DFT results

RS-DDH predicts that Li2TiI6 [R-3] has a calculated minimum direct band gap of 2.046 eV.